Computed values

- Al8P7As in R3m: DFT-PBEsol CBM effective mass 0.32 mₑ